Crystal  Symmetry  System  Theory  Result  observed
Na5AuO3  No. 12  -  hybrid DFT (HSE06)  theoretical E_g (direct) 3.68 eV  -
face-centered cubic Ru  -  (111) surface plane  DFT (r2SCAN)  work function φ 4.94 eV  Ru (hcp, P63/mmc): work function 4.52 eV (photoelectric)